- ordered Mg0.5Zn0.5O (R3m, #160), -1.6% biaxial strain parallel to (0001): PBE calculated bandgap 1.75 eV; vs experiment: Mg0.5Zn0.5O (alloy): band gap = 4.5 eV (film, metastable solid solution)
- Zr3Si3N8 (P-6): HSE06@PBE calculated bandgap 3.28 eV
- Ba8P4OH2 (I4/mmm, #139): HSE06 calculated bandgap 1.24 eV
- Ag2Cu3InSn2 (Pm, #6), [001]–[010] shear strain: +3%: WC calculated bandgap 0.00 eV
- ordered GeTe0.5Se0.5 (R3m, #160), -2% biaxial strain parallel to (0001): PBE0 calculated bandgap 0.79 eV
- molybdenum disulphide, nanosheet, +1.6% in-plane uniaxial strain perpendicular to the shortest lattice vector, other dimensions fixed: HSE06@PBE calculated bandgap 2.28 eV
- B1 silver chloride, -0.5% biaxial strain parallel to (001): PBEsol+D3(BJ) calculated bandgap 0.92 eV; vs experiment: unstrained AgCl (Fm-3m): band gap = 3.2 eV (298 K)
- ZrCo6Si2Ge4 (P-6m2, #187): r2SCAN calculated bandgap 0.00 eV
- CsRbBr2 (P4/mmm): PBE+D3(BJ) calculated bandgap 4.09 eV
- Ni3Si (Pm-3m): revTPSS calculated bandgap 0.00 eV; vs experiment: band gap = 0 eV (metallic, no gap)
- PtNi3Ge2Si2 (Pm, #6), (100)-plane biaxial strain: +1.5%, cell clamped out of plane: PBE calculated bandgap 0.00 eV
- NbMoO4 (C2/m, #12), (010)-plane biaxial strain: +2.4%, cell clamped out of plane: LDA calculated bandgap 0.00 eV